{"formula": "monoclinic Na2FeF4", "sg": "Cm, #8", "xc": "r²SCAN+rVV10", "atomic volume [Å³ per atom]": 13.1}